Computed values

At the RPBE on rescaled rev-vdW-DF2 geometries level, B in place of one Si atom in the top plane of the Si-terminated hexagonal MoSi2(10-11) surface (B relaxes off the site) (remark: the same calculation in rev-vdW-DF2 missed its lab check on pure metals; metastable, as a structure with a displaced host atom lies lower) shows a substitutional incorporation energy (B source: gaseous BH3 minus 3/2 H2, Si sink: crystalline Si) of 0.25 eV and an impurity segregation energy, E(this site) − E(same site type 4.5 Å deep) of -0.37 eV.

At the RPBE on rescaled rev-vdW-DF2 geometries level, Si-terminated C54-TiSi2(111) with one Ti atom 4.7 Å below the surface replaced by H (axes a < b < c, H sits at the side of the vacancy, whose formation is included) (remark: the same calculation in rev-vdW-DF2 missed its lab check on pure metals; the clean surface is partly reconstructed) shows a substitution energy (H taken from gaseous ½ H2, Ti returned to solid Ti) of 3.91 eV.

According to BEEF-vdW on rescaled rev-vdW-DF2 geometries, In in place of one Cu atom 3.6 Å below the Cu(100) surface (remark: the same calculation in rev-vdW-DF2 missed its lab check on pure metals) has a substitutional incorporation energy (In source: gaseous InH3 minus 3/2 H2, Cu sink: crystalline Cu) of -1.69 eV and an impurity segregation energy, E(this site) − E(same site type 5.4 Å deep) of 0.00 eV.

According to RPBE on rescaled rev-vdW-DF2 geometries, substitutional Ti at the Si site 1.9 Å below the Co/Si-terminated CoSi2(110) surface (remark: the same calculation in rev-vdW-DF2 missed its lab check on pure metals) has a formation energy of substitutional Ti on the Si site (referenced to the elemental solids) of -0.33 eV and an impurity segregation energy, E(this site) − E(same site type 3.8 Å deep) of -0.07 eV.

According to r2SCAN+rVV10 on rescaled rev-vdW-DF2 geometries, the NbSi2(10-12) slab with one As atom substituted at the Nb site 0.7 Å below its Si-terminated surface (optimized geometry has As off its nominal site) (remark: the same calculation in rev-vdW-DF2 missed its lab check on pure metals) has a substitutional incorporation energy (As source: gaseous AsH3 minus 3/2 H2, Nb sink: crystalline Nb) of 1.01 eV.

According to rev-vdW-DF2, the RuAl(100) slab with one B atom substituted at the Ru site 1.3 Å below its Al-terminated surface (optimized geometry has B off its nominal site) (remark: this method missed its lab check on pure metals) has a substitutional incorporation energy (B source: gaseous BH3 minus 3/2 H2, Ru sink: crystalline Ru) of 1.38 eV and an impurity segregation energy, E(this site) − E(same site type 4.3 Å deep) of 0.25 eV.

At the RPBE on rescaled rev-vdW-DF2 geometries level, substitutional Cu on one Si site 3.0 Å below the Si-terminated NiSi2(111) surface (remark: the same calculation in rev-vdW-DF2 missed its lab check on pure metals) shows a formation energy of substitutional Cu on the Si site (referenced to the elemental solids) of -0.09 eV and an impurity segregation energy, E(this site) − E(same site type 4.6 Å deep) of 0.11 eV.

At the r2SCAN+rVV10 on rescaled rev-vdW-DF2 geometries level, substitutional I at a lattice site 3.9 Å below the stepped Ru(10-15) surface (remark: the same calculation in rev-vdW-DF2 missed its lab check on pure metals) shows an I-for-Ru substitutional energy with μ(I) = E(HI, gas) − ½E(H2, gas) and μ(Ru) = E(solid Ru) per atom of 3.81 eV.

At the rev-vdW-DF2 level, substitutional P at a lattice site 4.5 Å below the stepped Rh(211) surface (remark: this method missed its lab check on pure metals) shows a substitutional incorporation energy (P source: gaseous PH3 minus 3/2 H2, Rh sink: crystalline Rh) of -0.37 eV.

According to BEEF-vdW on rescaled rev-vdW-DF2 geometries, substitutional Rh at the Cu site 3.5 Å below the Al-terminated θ-CuAl2(001) surface (remark: the same calculation in rev-vdW-DF2 missed its lab check on pure metals) has a formation energy of substitutional Rh on the Cu site (referenced to the elemental solids) of -1.73 eV.

At the rev-vdW-DF2 level, gallium replacing one host atom in the outermost plane of the molybdenum (111) surface (remark: this method missed its lab check on pure metals) shows a substitutional incorporation energy (Ga source: gaseous GaH3 minus 3/2 H2, Mo sink: crystalline Mo) of -2.97 eV and an impurity segregation energy, E(this site) − E(same site type 5.2 Å deep) of -1.82 eV.

According to r2SCAN, substitutional Ti on the Ru site in amorphous Ru80P20 (averaged over sites) (remark: not checked against measurements; a learned potential made the glass) has a substitution energy with bulk Ti and bulk Ru as reference states of -1.91 eV.

According to r2SCAN+rVV10 on rescaled rev-vdW-DF2 geometries, the Ni_Co defect 3.0 Å beneath the Co/Si-terminated (100) surface of CoSi (remark: the same calculation in rev-vdW-DF2 missed its lab check on pure metals; the slab may have a lower magnetic state; the clean slab may be magnetic) has a substitution energy (Ni taken from ferromagnetic solid Ni, Co returned to ferromagnetic solid Co) of -0.14 eV.

At the r2SCAN+rVV10 on rescaled rev-vdW-DF2 geometries level, germanium replacing one host atom in the outermost plane of the iridium (111) surface (remark: the same calculation in rev-vdW-DF2 missed its lab check on pure metals) shows a formation energy of substitutional Ge on the Ir site (referenced to the elemental solids) of -0.88 eV and an impurity segregation energy, E(this site) − E(same site type 4.4 Å deep) of -1.42 eV.

At the rev-vdW-DF2 level, substitutional C at the Ni site 2.1 Å below the Al/Ni-terminated NiAl(110) surface (optimized geometry has C off its nominal site) (remark: this method missed its lab check on pure metals; metastable, as the impurity lies over 1 eV lower away from the site) shows a reaction energy for replacing one Ni with C, consuming CH4(g) and forming 2 H2(g) and ferromagnetic Ni(s) of 4.40 eV and an impurity segregation energy, E(this site) − E(same site type 4.2 Å deep) of -0.08 eV.

According to rev-vdW-DF2, P in place of one Si atom 1.6 Å below the Ni/Si-terminated NiSi(010) surface (axes b < a < c) (remark: this method missed its lab check on pure metals) has a substitutional incorporation energy (P source: gaseous PH3 minus 3/2 H2, Si sink: crystalline Si) of -0.31 eV and an impurity segregation energy, E(this site) − E(same site type 5.0 Å deep) of -0.12 eV.